Simulation summary

Li$_2$CaPaF$_8$ [I$\bar{4}$, #82] | HSE06 hybrid DFT | sizes of the largest moments within atomic spheres (Pa): 0.82 μB
C$_{13}$H$_8$BrI$_2$NO [P$\bar{1}$, #2] | r2SCAN+rVV10 | distance to the next valence band: 0.05 eV